DFT results

Formula, System, Theory, Remark, net Bader charge of the ruthenium atom in the ground state [e], "QTAIM charge of Ru in the presence of the core hole, including the hole's charge [e]"
(0001) face of ruthenium with 25% of its hcp hollows filled by oxygen in a 2×2 superstructure, "surface Ru atom (bonded to O and 9 Ru, and to Ga of the adsorbate; 1.1 Å below the adsorbate-free surface's top heavy atom; one of 3 alike) beside reacted GaMe3 (split into CH3Ga (on Ru) and 2 × CH3 (on Ru)), at a coverage of 0.99/nm²", r²SCAN on r²SCAN+rVV10 geometries, other products may be lower, 0.15, -0.15